Relaxed structures from a DFT study of interstitial O near the interface of amorphous HfO2 on amorphous Al2O3

They can include metastable forms and reference structures, such as a clean host or a free molecule. Learned potentials proposed many of the starting structures, and made any amorphous part.

A periodic cell (Al52Hf40O159, charge -2), relaxed in r2SCAN:
251
Lattice="11 0 0 0 11 0 0 0 23.3476" pbc="T T T"
Al 7.805 5.72 0.022
Al 3.323 7.16 0.002
O 0.77 4.518 0.144
Hf 0.071 6.561 0.232
Hf 1.191 9.507 0.363
O 2.412 0.179 0.52
Hf 4.7 2.317 0.476
O 9.675 3.092 0.518
O 3.776 5.444 0.496
O 7.184 7.269 0.604
Hf 8.169 1.857 0.809
Hf 4.54 9.987 0.93
O 1.771 7.595 1.143
O 10.127 8.274 1.126
Hf 8.116 8.954 1.073
O 4.459 7.823 1.284
O 8.625 0 1.422
O 7.494 4.982 1.623
O 0.994 1.953 1.684
O 6.349 9.836 1.721
Hf 5.35 5.819 1.859
O 4.404 1.172 2.024
O 5.065 3.768 1.978
O 10.243 5.709 2.023
Hf 0.085 3.801 2.18
O 0.928 9.816 2.365
O 7.045 1.767 2.583
O 3.462 9.947 2.581
Hf 2.343 0.721 2.771
Hf 2.939 8.008 3.04
O 1.661 4.393 3.053
Hf 10.722 8.21 3.149
O 8.458 9.023 3.123
O 3.916 6.278 3.276
Hf 7.375 10.895 3.34
Hf 8.397 5.259 3.414
O 6.56 6.483 3.494
O 9.554 3.517 3.57
Hf 5.271 2.653 3.711
O 1.279 7.092 3.689
O 3.44 1.863 4.141
O 9.444 6.948 4.203
O 7.071 3.94 4.326
O 8.963 0.526 4.426
O 1.222 0.855 4.425
O 4.479 4.26 4.633
O 6.293 9.747 4.603
Hf 2.546 5.226 4.653
Hf 7.462 7.978 4.704
O 3.222 8.646 4.867
O 10.838 9.108 4.916
O 6.451 1.53 5.128
Hf 8.389 2.462 5.063
Hf 10.756 0.059 5.476
Hf 5.673 5.643 5.591
O 1.844 3.61 5.656
O 7.762 6.027 5.668
O 5.88 7.681 5.957
Hf 4.611 9.296 6.042
O 4.132 0.266 6.092
Hf 2.596 1.707 6.12
O 1.294 6.13 6.11
O 8.611 8.765 6.082
O 10.191 1.972 6.154
O 3.801 6.21 6.2
Hf 10.422 7.229 6.185
O 10.087 5.17 6.313
O 1.392 0.065 6.844
O 4.282 2.767 6.921
O 8.091 3.175 6.9
Hf 5.622 1.226 7.208
Hf 0.774 4.314 7.313
O 0.827 8.281 7.313
O 6.202 5.007 7.429
O 9.906 10.6 7.425
O 7.725 0.793 7.519
Hf 8.376 5.106 7.485
Hf 2.469 7.005 7.638
Hf 7.929 9.803 7.607
O 5.889 10.101 7.662
O 9.255 7.133 7.836
O 3.637 8.757 7.823
O 1.602 2.45 7.923
Hf 9.433 1.779 8.088
O 2.754 4.885 8.098
O 10.071 3.741 8.435
Hf 0.643 9.975 8.387
Hf 4.744 4.095 8.559
O 3.908 0.786 8.702
O 0.741 5.886 8.696
O 5.943 2.42 8.848
O 10.98 0.807 9.397
O 8.451 9.322 9.423
O 8.418 5.452 9.523
O 4.428 5.885 9.524
Hf 4.284 9.932 9.486
Hf 2.224 1.612 9.675
O 2.118 10.358 9.773
Hf 9.497 7.321 9.863
O 2.444 7.359 9.877
O 0.063 8.646 9.946
O 8.887 2.177 10.03
O 3.4 3.287 9.975
Hf 2.238 5.289 10.081
O 5.777 8.503 10.07
O 5.922 0.015 10.359
O 0.863 3.843 10.535
Hf 9.614 4.079 10.524
Hf 5.394 1.968 10.77
O 5.731 3.963 10.817
Hf 4.548 7.156 10.988
O 10.43 6.032 11.123
Hf 7.255 9.648 11.053
Hf 10.165 0.905 11.308
O 3.666 1.149 11.305
O 3.632 9.027 11.325
Hf 1.536 8.935 11.392
O 8.377 7.868 11.463
O 1.262 1.475 11.622
O 8.258 0.279 11.804
O 3.135 5.95 11.991
O 10.214 2.763 12.135
O 8.287 4.46 12.098
Al 6.552 4.742 12.076
O 6.164 6.484 12.096
O 10.965 10.137 12.095
Al 0.928 3.246 12.205
O 6.373 2.01 12.646
Al 2.687 1.171 12.774
Al 10.725 6.288 12.825
O 1.085 7.476 12.862
Al 7.507 7.348 12.96
O 6.849 9.095 13.005
O 0.642 4.797 13.16
O 2.081 10.407 13.245
Al 8.053 1.318 13.315
O 2.263 2.923 13.369
O 9.046 6.393 13.641
Al 2.675 6.586 13.6
O 9.792 0.733 13.694
O 4.153 0.651 13.773
O 6.577 4.546 13.877
Al 0.295 10.656 13.859
Al 8.364 4.527 13.981
O 3.52 8.156 14.001
Al 5.58 1.537 14.162
O 8.598 2.786 14.297
Al 3.536 9.98 14.283
O 6.975 0.467 14.543
O 4.351 5.818 14.479
Al 1.516 4.082 14.682
Al 6.804 9.694 14.669
O 6.721 7.297 14.75
O 0.868 1.189 14.861
Al 10.205 2.107 14.885
Al 4.872 7.48 15.001
Al 5.368 4.572 15.126
O 1.941 5.835 15.092
O 10.796 9.625 15.213
O 5.145 9.481 15.305
O 5.212 2.767 15.416
O 10.821 3.787 15.361
O 8.21 9.165 15.616
O 8.426 5.177 15.804
Al 8.209 7.272 15.843
O 3.006 10.736 15.819
Al 2.185 1.317 16.029
O 2.393 3.179 15.991
O 9.979 7.061 16.223
O 9.668 1.205 16.323
Al 9.312 10.406 16.336
Al 10.253 5.17 16.44
Al 0.045 8.443 16.505
O 4.267 7.308 16.674
Al 2.302 6.26 16.811
O 5.842 4.886 16.875
Al 4.322 10.271 17
Al 5.512 2.355 17.17
O 1.614 7.916 17.156
Al 7.619 4.661 17.325
O 5.307 0.678 17.396
O 7.247 2.841 17.368
O 0.742 5.49 17.352
O 7.356 7.154 17.458
Al 8.531 1.657 17.553
O 10.336 9.692 17.632
O 8.004 10.987 17.585
O 2.502 1.534 17.74
Al 2.538 3.373 17.775
Al 5.606 7.591 17.778
O 9.604 4.378 17.949
O 3.194 5.155 17.911
O 5.506 9.301 18.011
O 2.957 10.057 18.225
O 4.422 3.148 18.416
Al 4.908 4.966 18.454
Al 2.105 8.65 18.689
Al 6.823 10.285 18.652
O 1.169 3.521 18.945
Al 0.171 5.028 19.019
O 9.145 2.057 19.127
O 7.618 5.133 19.06
O 5.317 6.577 19.157
Al 8.004 7.002 19.239
Al 10.688 10.376 19.233
Al 2.695 0.503 19.251
O 0.862 0.628 19.549
O 9.72 6.901 19.488
O 7.64 8.902 19.468
Al 8.825 3.852 19.583
O 0.673 8.988 19.674
O 1.12 6.254 19.945
O 3.062 7.92 19.94
O 6.702 0.443 20.076
Al 1.003 2.296 20.206
O 2.756 1.99 20.286
O 5.356 4.45 20.272
Al 3.985 3.211 20.383
Al 0 7.55 20.447
O 9.455 10.799 20.39
Al 8.264 1.29 20.517
O 10.275 4.233 20.547
O 3.796 10.655 20.534
O 7.83 3.053 20.838
Al 2.698 6.309 20.763
Al 5.747 6.107 20.973
O 7.266 7.018 20.956
O 2.981 4.53 21.103
Al 3.991 8.898 21.135
Al 7.261 8.755 21.184
Al 5.29 0.338 21.255
O 5.088 2.254 21.394
O 5.672 9.396 21.548
Al 6.391 3.507 21.644
O 4.341 6.974 21.699
O 0.487 2.417 21.913
O 0.069 8.073 22.145
Al 9.54 10.661 22.142
O 8.473 1.045 22.292
Al 10.387 3.88 22.363
O 6.438 5.124 22.395
O 1.956 6.351 22.405
O 8.407 9.326 22.406
O 9.456 5.536 22.724
O 3.123 8.972 22.761
Al 2.516 4.569 22.887
O 0.079 10.96 22.89
O 5.172 0.436 23.028
O 2.84 2.81 23.223
Al 1.356 1.566 23.298
O 6.622 2.756 23.295

A periodic cell (Al52Hf40O159, charge -1, net moment 1 μB), relaxed in r2SCAN:
251
Lattice="11 0 0 0 11 0 0 0 23.3476" pbc="T T T"
Al 7.798 5.724 0.001
Al 3.32 7.161 -0.002
O 0.766 4.518 0.141
Hf 0.065 6.559 0.232
Hf 1.195 9.507 0.345
O 2.417 0.177 0.518
Hf 4.698 2.314 0.462
O 9.675 3.088 0.51
O 3.772 5.448 0.5
O 7.162 7.262 0.612
Hf 8.17 1.855 0.803
Hf 4.535 9.988 0.932
O 1.766 7.601 1.142
O 10.104 8.259 1.129
Hf 8.101 8.946 1.071
O 4.45 7.826 1.288
O 8.617 10.996 1.439
O 7.491 4.975 1.601
O 0.994 1.946 1.679
O 6.341 9.832 1.736
Hf 5.355 5.822 1.845
O 4.404 1.173 2.019
O 5.067 3.77 1.97
O 10.219 5.681 2.014
Hf 0.082 3.789 2.163
O 0.916 9.832 2.355
O 7.054 1.769 2.597
O 3.459 9.946 2.593
Hf 2.346 0.722 2.761
O 1.66 4.402 3.034
Hf 2.926 8.005 3.032
Hf 10.706 8.258 3.142
O 8.458 9.026 3.131
O 3.913 6.279 3.279
Hf 7.39 10.895 3.332
Hf 8.413 5.258 3.368
O 6.576 6.473 3.491
O 9.553 3.502 3.552
Hf 5.273 2.649 3.691
O 1.249 7.122 3.676
O 3.449 1.856 4.138
O 9.432 6.95 4.188
O 7.081 3.957 4.327
O 1.235 0.854 4.432
O 8.955 0.542 4.454
O 4.483 4.246 4.631
Hf 2.56 5.215 4.622
O 6.313 9.757 4.623
Hf 7.459 7.963 4.704
O 3.207 8.621 4.88
O 10.799 9.132 4.926
Hf 8.384 2.486 5.06
O 6.438 1.561 5.152
Hf 10.755 0.08 5.476
O 1.851 3.575 5.61
Hf 5.679 5.619 5.605
O 7.751 6.048 5.715
O 5.839 7.663 5.916
Hf 4.625 9.306 5.994
O 4.144 0.281 6.076
Hf 2.599 1.679 6.108
O 1.27 6.108 6.063
Hf 10.426 7.203 6.136
O 8.59 8.7 6.139
O 10.22 2.018 6.169
O 10.057 5.12 6.243
O 3.795 6.159 6.219
O 1.393 0.049 6.842
O 8.077 3.168 6.909
O 4.28 2.792 6.989
Hf 5.627 1.232 7.192
Hf 0.709 4.233 7.18
O 0.824 8.275 7.287
O 9.89 10.61 7.414
O 7.716 0.8 7.519
O 6.202 4.993 7.455
Hf 8.372 5.101 7.487
Hf 2.47 7.036 7.587
Hf 7.916 9.815 7.602
O 5.878 10.107 7.65
O 3.653 8.752 7.784
O 1.577 2.434 7.891
O 9.379 7.044 7.855
Hf 9.418 1.785 8.088
O 2.56 4.974 8.07
O 10.049 3.759 8.431
Hf 0.624 9.966 8.377
Hf 4.823 4.029 8.634
O 0.784 5.808 8.628
O 3.884 0.768 8.677
O 5.976 2.371 8.896
O 10.969 0.801 9.389
O 8.426 9.286 9.41
Hf 4.271 9.905 9.43
O 8.377 5.46 9.537
O 4.399 5.829 9.52
Hf 2.233 1.622 9.64
O 2.446 7.332 9.821
O 2.111 10.346 9.757
O 3.286 3.378 9.892
Hf 9.433 7.334 9.88
O 0.049 8.621 9.931
O 8.866 2.174 10.026
O 5.782 8.47 10.037
Hf 2.265 5.258 10.145
O 5.907 10.958 10.345
Hf 9.596 4.074 10.525
O 0.819 3.874 10.551
O 5.7 3.92 10.823
Hf 5.537 1.885 10.853
Hf 4.554 7.154 10.955
O 10.434 6.053 11.083
Hf 7.247 9.622 11.069
Hf 10.169 0.893 11.303
O 3.716 1.287 11.284
O 3.627 9.009 11.285
Hf 1.527 8.93 11.377
O 8.354 7.869 11.493
O 1.283 1.479 11.589
O 8.247 0.268 11.798
O 3.132 5.947 11.984
O 10.203 2.742 12.125
O 8.271 4.442 12.086
Al 6.536 4.732 12.073
O 6.151 6.473 12.08
O 10.975 10.135 12.088
Al 0.912 3.236 12.205
O 6.429 2.011 12.697
Al 2.715 1.195 12.751
Al 10.722 6.284 12.805
O 1.088 7.47 12.838
Al 7.483 7.332 12.983
O 6.816 9.088 13.009
O 0.626 4.792 13.15
O 2.1 10.43 13.222
Al 8.086 1.302 13.343
O 2.255 2.924 13.362
O 9.043 6.37 13.616
Al 2.684 6.591 13.604
O 4.195 0.642 13.726
O 9.808 0.727 13.688
O 6.573 4.546 13.871
Al 0.315 10.659 13.863
Al 8.362 4.522 13.982
O 3.521 8.165 13.989
Al 5.602 1.523 14.202
O 8.614 2.784 14.303
Al 3.548 9.991 14.27
O 4.351 5.827 14.469
O 6.998 0.452 14.563
Al 1.513 4.085 14.682
Al 6.806 9.683 14.68
O 6.721 7.29 14.751
O 0.87 1.191 14.867
Al 10.216 2.105 14.9
Al 4.867 7.489 15.005
Al 5.364 4.578 15.127
O 1.938 5.839 15.084
O 10.807 9.62 15.205
O 5.145 9.477 15.305
O 5.211 2.771 15.416
O 10.825 3.787 15.363
O 8.216 9.153 15.614
O 8.421 5.179 15.8
O 3.025 10.762 15.799
Al 8.207 7.267 15.859
Al 2.187 1.327 16.032
O 2.397 3.186 15.987
O 9.979 7.057 16.215
O 9.663 1.197 16.322
Al 9.311 10.399 16.34
Al 10.251 5.169 16.439
Al 0.047 8.439 16.5
O 4.271 7.309 16.674
Al 2.295 6.258 16.811
O 5.84 4.883 16.875
Al 4.322 10.279 16.999
Al 5.509 2.365 17.175
O 1.616 7.915 17.151
Al 7.62 4.656 17.327
O 5.304 0.688 17.372
O 7.247 2.839 17.366
O 0.738 5.49 17.351
O 7.353 7.153 17.464
Al 8.525 1.649 17.555
O 10.337 9.684 17.628
O 8.004 10.977 17.588
O 2.498 1.539 17.741
Al 2.535 3.379 17.775
Al 5.604 7.597 17.785
O 9.597 4.376 17.944
O 3.193 5.159 17.909
O 5.505 9.308 18.012
O 2.951 10.061 18.212
O 4.416 3.15 18.418
Al 4.906 4.969 18.455
Al 2.105 8.651 18.684
Al 6.831 10.274 18.662
O 1.167 3.525 18.945
Al 0.167 5.03 19.02
O 9.141 2.053 19.127
O 7.615 5.129 19.062
Al 2.69 0.504 19.248
O 5.318 6.578 19.161
Al 8.001 6.992 19.247
Al 10.688 10.373 19.229
O 0.858 0.627 19.545
O 9.719 6.897 19.492
O 7.636 8.889 19.477
Al 8.822 3.846 19.582
O 0.674 8.987 19.672
O 1.117 6.254 19.946
O 3.062 7.919 19.934
O 6.701 0.44 20.077
Al 1 2.296 20.201
O 2.753 1.988 20.287
O 5.355 4.446 20.271
Al 3.98 3.21 20.383
Al -0.001 7.552 20.447
O 9.451 10.791 20.386
Al 8.264 1.285 20.52
O 10.271 4.233 20.543
O 3.795 10.651 20.528
O 7.834 3.049 20.845
Al 2.694 6.31 20.761
Al 5.739 6.104 20.974
O 7.266 7.007 20.972
O 2.981 4.532 21.104
Al 3.989 8.896 21.13
Al 7.256 8.745 21.191
Al 5.288 0.334 21.252
O 5.082 2.253 21.4
Al 6.388 3.504 21.641
O 5.669 9.392 21.551
O 4.336 6.975 21.7
O 0.485 2.417 21.91
O 0.07 8.08 22.149
Al 9.543 10.65 22.137
O 8.474 1.033 22.296
Al 10.385 3.879 22.354
O 6.421 5.118 22.4
O 1.951 6.352 22.406
O 8.402 9.32 22.414
O 9.454 5.541 22.717
O 3.121 8.974 22.758
Al 2.513 4.57 22.886
O 0.079 10.961 22.886
O 5.173 0.43 23.028
O 2.836 2.811 23.223
Al 1.355 1.565 23.289
O 6.623 2.75 23.294

A periodic cell (Al52Hf40O159, charge -1, net moment 1 μB), relaxed in r2SCAN:
251
Lattice="11 0 0 0 11 0 0 0 23.3476" pbc="T T T"
Al 7.81 5.714 -0.001
O 0.769 4.507 0.134
Hf 0.076 6.552 0.218
Hf 1.201 9.505 0.343
O 2.417 0.177 0.496
Hf 4.691 2.303 0.461
O 9.674 3.086 0.509
O 3.782 5.429 0.48
O 7.192 7.257 0.601
Hf 8.165 1.856 0.793
Hf 4.562 9.969 0.906
O 1.775 7.594 1.138
O 10.135 8.252 1.121
Hf 8.132 8.938 1.063
O 4.476 7.801 1.26
O 8.626 10.996 1.412
O 7.504 4.966 1.601
O 0.992 1.929 1.675
O 6.364 9.814 1.718
Hf 5.375 5.798 1.811
O 4.411 1.152 2.011
O 5.071 3.75 1.969
O 10.239 5.679 2.013
Hf 0.091 3.776 2.156
O 0.921 9.834 2.347
O 3.46 9.918 2.536
O 7.06 1.762 2.582
Hf 2.347 0.691 2.745
O 1.68 4.369 3.016
Hf 2.974 7.969 3.003
Hf 10.761 8.211 3.132
O 8.498 9.023 3.112
O 3.958 6.244 3.249
Hf 7.411 10.888 3.314
Hf 8.433 5.251 3.377
O 6.592 6.47 3.481
O 9.571 3.501 3.563
Hf 5.282 2.626 3.69
O 1.308 7.075 3.668
O 3.454 1.828 4.125
O 9.478 6.941 4.182
O 7.087 3.939 4.319
O 8.991 0.523 4.418
O 1.25 0.822 4.434
O 4.494 4.224 4.625
Hf 2.569 5.182 4.607
O 6.336 9.739 4.583
Hf 7.51 7.972 4.681
O 3.248 8.646 4.818
O 10.873 9.091 4.914
O 6.479 1.518 5.128
Hf 8.408 2.459 5.054
Hf 10.766 0.039 5.467
Hf 5.719 5.64 5.495
O 1.874 3.573 5.642
O 7.81 6.018 5.653
O 5.93 7.667 5.935
Hf 4.651 9.275 5.975
O 4.161 0.235 6.072
Hf 2.606 1.66 6.085
O 1.313 6.079 6.07
O 3.839 6.241 6.087
O 8.651 8.741 6.078
O 10.216 1.96 6.154
Hf 10.451 7.214 6.163
O 10.118 5.153 6.321
O 1.409 0.041 6.86
O 4.326 2.696 6.858
O 8.117 3.17 6.902
Hf 5.672 1.154 7.163
Hf 0.815 4.303 7.292
O 0.857 8.24 7.309
O 6.208 5.008 7.368
O 9.935 10.571 7.422
O 7.766 0.764 7.496
Hf 8.401 5.105 7.465
Hf 2.55 6.981 7.527
Hf 7.967 9.774 7.602
O 5.928 10.067 7.645
O 3.634 8.801 7.728
O 9.322 7.128 7.848
O 1.631 2.445 7.923
O 2.945 4.866 8.016
Hf 9.463 1.778 8.076
O 10.105 3.749 8.437
Hf 4.808 3.981 8.397
Hf 0.661 9.932 8.371
O 3.918 0.756 8.72
O 0.924 5.827 8.7
O 5.977 2.358 8.82
O 10.979 0.788 9.403
O 8.48 9.322 9.44
Hf 4.247 9.877 9.438
O 8.41 5.468 9.508
O 2.969 7.135 9.577
Hf 2.197 1.565 9.673
O 4.661 5.585 9.79
O 2.105 10.347 9.771
O 3.47 3.217 9.922
Hf 9.482 7.33 9.883
O 8.893 2.189 10.016
Hf 2.405 5.15 10.029
O 0.172 8.548 9.995
O 5.755 8.484 10.076
O 5.861 10.98 10.381
O 0.924 3.832 10.53
Hf 9.616 4.104 10.511
Hf 5.324 1.932 10.73
O 5.739 3.949 10.841
O 10.402 6.022 11.117
Hf 4.548 7.188 11.055
Hf 7.245 9.665 11.058
Hf 10.125 0.961 11.304
O 3.611 1.143 11.322
O 3.534 8.978 11.303
O 8.37 7.887 11.479
Hf 1.449 9.048 11.531
O 1.221 1.47 11.64
O 8.219 0.309 11.795
O 3.056 5.988 11.956
O 10.205 2.813 12.12
O 8.278 4.465 12.091
Al 6.557 4.756 12.099
O 6.17 6.492 12.115
O 10.884 10.174 12.13
Al 0.923 3.272 12.206
O 6.307 2.026 12.619
Al 2.645 1.196 12.796
Al 10.704 6.289 12.818
O 1.037 7.508 12.875
Al 7.502 7.366 12.979
O 6.82 9.11 12.999
O 0.639 4.819 13.161
Al 8.003 1.348 13.31
O 2.026 10.415 13.257
O 2.249 2.943 13.37
O 9.033 6.395 13.633
Al 2.643 6.588 13.6
O 9.752 0.783 13.683
O 4.1 0.66 13.786
O 6.566 4.566 13.883
Al 0.234 10.71 13.894
Al 8.352 4.551 13.99
O 3.496 8.167 13.973
Al 5.527 1.559 14.151
O 8.556 2.809 14.292
Al 3.501 9.989 14.298
O 4.327 5.838 14.445
O 6.927 0.491 14.524
Al 1.488 4.096 14.693
O 6.701 7.311 14.75
Al 6.769 9.72 14.666
O 0.834 1.217 14.862
Al 10.159 2.139 14.892
Al 4.848 7.497 14.994
Al 5.342 4.597 15.118
O 1.922 5.848 15.096
O 10.752 9.65 15.219
O 10.783 3.813 15.349
O 5.108 9.491 15.292
O 5.171 2.799 15.393
O 8.173 9.185 15.611
O 8.4 5.2 15.805
O 2.95 10.727 15.824
Al 8.178 7.294 15.859
Al 2.151 1.322 16.039
O 2.356 3.185 15.994
O 9.95 7.084 16.221
O 9.625 1.216 16.314
Al 9.276 10.416 16.347
Al 10.22 5.191 16.443
Al 0.018 8.462 16.508
O 4.252 7.323 16.666
Al 2.267 6.27 16.817
O 5.816 4.901 16.866
Al 4.292 10.283 17
Al 5.476 2.377 17.146
O 1.59 7.931 17.149
O 5.254 0.706 17.333
Al 7.594 4.663 17.32
O 7.213 2.85 17.352
O 0.71 5.505 17.351
Al 8.489 1.664 17.55
O 7.333 7.17 17.465
O 10.306 9.704 17.634
O 7.97 10.992 17.584
O 2.475 1.539 17.744
Al 2.517 3.381 17.777
Al 5.583 7.606 17.781
O 9.576 4.378 17.94
O 3.17 5.169 17.906
O 5.493 9.321 18.009
O 2.94 10.062 18.228
O 4.396 3.161 18.408
Al 4.885 4.977 18.448
Al 2.086 8.655 18.688
Al 6.829 10.263 18.671
O 1.148 3.531 18.94
Al 0.144 5.036 19.02
O 9.116 2.06 19.117
O 7.596 5.134 19.054
O 5.299 6.584 19.155
Al 7.992 6.992 19.24
Al 10.674 10.382 19.232
Al 2.678 0.507 19.254
O 9.711 6.883 19.481
O 7.638 8.888 19.479
O 0.847 0.631 19.551
Al 8.805 3.851 19.577
O 0.651 8.988 19.667
O 1.107 6.253 19.943
O 3.046 7.921 19.933
O 6.689 0.44 20.068
Al 0.989 2.302 20.198
O 2.743 1.993 20.282
O 5.347 4.449 20.267
Al 3.974 3.21 20.374
Al 10.986 7.548 20.44
O 9.436 10.803 20.381
Al 8.249 1.292 20.513
O 10.258 4.227 20.538
O 3.787 10.654 20.532
O 7.819 3.055 20.84
Al 2.686 6.307 20.753
Al 5.734 6.102 20.967
O 7.261 7.005 20.962
O 2.97 4.529 21.091
Al 3.983 8.896 21.123
Al 5.282 0.338 21.245
Al 7.254 8.74 21.194
O 5.074 2.252 21.39
O 5.665 9.387 21.547
Al 6.376 3.506 21.641
O 4.331 6.97 21.687
O 0.476 2.414 21.905
O 0.07 8.066 22.138
Al 9.536 10.66 22.133
O 8.464 1.04 22.286
Al 10.382 3.874 22.351
O 6.419 5.123 22.402
O 1.954 6.343 22.402
O 8.411 9.318 22.402
O 9.461 5.533 22.711
O 3.124 8.963 22.752
Al 2.513 4.559 22.875
O 0.079 10.952 22.874
O 5.187 0.43 23.018
O 2.832 2.802 23.214
Al 1.351 1.558 23.28
O 6.613 2.752 23.289
Al 3.33 7.148 23.33
